polar Pca2₁ phase of HfO₂ with 6.25 cat.% In and compensating vacancies on 1.56% of O sites, (001) film at 0% biaxial strain, one quasi-random Hf30In2O63 cell, uniform polarization reversal with oxygen crossing the cation planes, through Pbcm by r2SCAN+rVV10 → mean travel of the anions relative to the cations 0.707 Å, effective charge of an anion over its travel -2.04 e